Simulation summary

Within DFT-HSE06, the complex formed by a Zr-for-Hf substitution and a W-for-Hf substitution in baddeleyite-type HfO₂ is found to have a metastable transition level above valence band (-1/-2) of 5.52 eV and a metastable transition level below conduction band (-1/-2) of 0.16 eV.

C on O's site in monoclinic ZrO2 (P21/c) was studied in DFT-r2SCAN (remark: C_O(+6) may not be converged), where its metastable transition level above valence band (+6/+5) equals 2.19 eV.

Within DFT-HSE06, a vacancy of O next to a vacancy of O in alpha-Al2O3 (R-3c) is found to have a metastable transition level above valence band (+4/+3) of 3.27 eV, a metastable transition level below conduction band (+4/+3) of 4.84 eV, a metastable transition level above valence band (+3/+2) of 2.67 eV and a metastable transition level below conduction band (+3/+2) of 5.44 eV.